Computed values

Formula & Symmetry & Case & Functional & Remark & Result \\
\hline
PtTe$_{7}$Se$_{32}$(10$\bar{1}$) surface & P1, No. 1 & - & r2SCAN+rVV10 & may be polar & γ$_{surf}$ 0.25 J/m² \\
KSn$_{2}$Se$_{4}$ & Cm, No. 8 & - & r2SCAN+rVV10 & - & E$_{b}$ (hydrogenic donor) 71.4 meV; donor Bohr radius 7.9 angstrom; static dielectric constant for point-charge screening 14.5 \\
CaZn$_{3}$O$_{4}$(010) surface & Cm, No. 8 & - & r2SCAN & - & IP 4.94 eV \\
Y$_{4}$GaN$_{3}$ & P6$_{3}$/mmc, No. 194 & - & r2SCAN & - & elongation of the equilibrium crystal shape 1.15; flatness of the equilibrium crystal shape 1; percentage of total facet area from the dominant form in the equilibrium morphology 36 %; surface energy weighted by Wulff facet area fractions 1.531 J/m²; nanoparticle formation energy (size 5 nm) -1.373 eV per atom; Wulff shape sphericity Ψ 0.96 \\
In$_{2}$TeSe$_{4}$(121) surface & I4/m, No. 87 & - & r2SCAN & - & γ$_{surf}$ 0.29 J/m² \\
lithium azide (LiN$_{3}$) & C2/m, No. 12 & - & r2SCAN+rVV10 & - & net magnetization 0.00 Bohr magnetons per atom \\
Fe$_{5}$Si$_{2}$B & I4/mcm, No. 140 & double counting: fixed, kelvin: 600 & r2SCAN+DMFT at 600 K with a fixed double counting & - & minimum of the magnetic-ion character at the VBM and at the CBM (DMFT, 0 if gapless or if the gap is set by a wide band) 0.00 % \\
Ni$_{2}$MnGe & I4/mmm, No. 139 & - & r2SCAN & - & volume per atom 12.1 Å³/atom \\
BiInSe$_{2}$ & C2/m, No. 12 & - & r2SCAN+rVV10 & - & D$_{calc}$ 6.63 g/cm³; signed distance to the hull of all other phases (positive above) 42 meV atom⁻¹; cohesive energy per atom 3.13 eV per atom; Fermi-level density of states 0.02 per eV per atom \\
Si$_{4}$TeS & P2/c, No. 13 & non-spin-polarized & r2SCAN+rVV10 & - & ΔE$_{f}$ -0.04 eV per atom \\
CdSnSbAs(010) surface & Cc, No. 9 & - & HSE06, as a correction to r2SCAN+rVV10 & - & HSE06 ionization potential 4.90 eV; depth of the HSE06 conduction band edge below the vacuum level at the most stable surface 4.53 eV \\
KSn(C2O4)F & P21/c & - & HSE06 & - & calculated smallest direct gap 3.82 eV \\
Ag$_{4}$Ta$_{7}$(PF$_{6}$)F$_{42}$ & P1, No. 1 & - & r2SCAN+D4 & the magnetic order is undecided & net magnetization 0.07 Bohr magnetons per atom \\
HoAgTe$_{2}$ & P$\bar{4}$2$_{1}$m, No. 113 & - & the study of doping limits (r2SCAN+rVV10, against HSE06's band edges) & - & depth of the n-type pinning level below the bottom of the conduction band 0.57 eV; VBM-referenced Fermi energy at the hole-doping limit -0.22 eV \\
InGa$_{3}$N$_{4}$ & Cm, No. 8 & Cd-on-Ga substitution & the study of a defect (r2SCAN, against HSE06's band edges, with one trapped carrier's self-interaction removed) & - & ΔE$_{f}$ of the defect at midgap under optimal growth conditions for its formation 1.96 eV \\
Lu7HfW8O32 & P1 & - & r2SCAN+U & - & volume per atom 11.7 Å³/atom \\
Y$_{2}$Fe$_{2}$Co$_{15}$ & R$\bar{3}$m, No. 166 & - & r2SCAN & - & modulus of elasticity in shear 66 GPa; modulus of elasticity 174 GPa \\
GaAlN$_{2}$(120) surface & Pna2$_{1}$, No. 33 & - & r2SCAN & - & IP 5.82 eV \\
MoRhSi & Pnma, No. 62 & - & r2SCAN & - & D$_{calc}$ 9.01 g/cm³; cohesive energy per atom 5.83 eV per atom; Fermi-level density of states 0.249 per eV per atom \\
Zn$_{2}$AlO$_{2}$N & Cmc2$_{1}$, No. 36 & - & HSE06 with spin-orbit coupling where it matters, over all directions & - & conduction-band effective mass 0.31 m₀ \\
BaHgSe$_{2}$ & Pmc2$_{1}$, No. 26 & element: Hg & r2SCAN+rVV10, harmonic & - & softest optical mode frequency at the Γ point (r2SCAN, negative for an unstable mode) 21 cm-1; r2SCAN maximum zone-center phonon frequency without the nonanalytic correction 240 cm-1; min. cell-doubling phonon freq. (r2SCAN, imaginary as negative) 15 cm-1; frequency of the leading phonon instability in r²SCAN (negative, 0 if no mode is unstable) 0 cm-1; upper limit of the r2SCAN phonon spectrum 245 cm-1; r2SCAN phonon frequency averaged over all modes 100 cm-1 \\
Dy$_{2}$PtAl$_{4}$Si$_{2}$ & I4/mmm, No. 139 & - & r2SCAN & - & D$_{calc}$ 6.74 g/cm³; signed distance to the hull of all other phases (positive above) 11 meV atom⁻¹; Fermi-level density of states 0.31 per eV per atom \\
LiRh$_{3}$Zn$_{4}$ & I4/mmm, No. 139 & - & RPBE & +1.77 eV and +0.89 eV on other faces & RPBE adsorption energy of H relative to that of S 0.65 eV \\
Zr2CuGe2 & C2/m & (112) surface & r2SCAN & - & work function Φ 4.35 eV \\
Sc$_{4}$Te$_{5}$(31$\bar{2}$) surface & C2/m, No. 12 & - & r2SCAN & - & γ$_{surf}$ 0.35 J/m² \\
TiNi$_{2}$Rh(101) surface & P4/mmm, No. 123 & - & r2SCAN & - & work function Φ 4.11 eV \\
Sc$_{3}$Rh$_{4}$Ga(01$\bar{1}$8) surface & R$\bar{3}$m, No. 166 & - & the study of adsorption in HSE06+D4 (starting from r2SCAN's structures) & - & energy of adsorption of oxygen from D4-corrected HSE06 -2.01 eV \\
tetragonal strontium nickel molybdate & - & - & r2SCAN+U+rVV10 & - & minimum eigenvalue of the hole effective-mass tensor 1.87 m₀; splitting between the spin-up and spin-down valence band maxima 0.00 eV; splitting between the top two valence bands at the VBM 0.35 eV \\
LaMgSi & Pnma & - & r2SCAN & - & K$_{0}$ 59 GPa \\
PbBi2Nb2O9 & I4/mmm & - & r2SCAN+rVV10 & - & net magnetization 0.00 Bohr magnetons per atom \\
VS$_{5}$ & C2/c, No. 15 & non-spin-polarized & r2SCAN+rVV10 & - & D$_{calc}$ 3.00 g/cm³; cohesive energy per atom 3.80 eV per atom; Fermi-level density of states 0.26 per eV per atom \\
MnNi$_{6}$Al & P4/mmm, No. 123 & - & r2SCAN & - & K$_{0}$ 192 GPa \\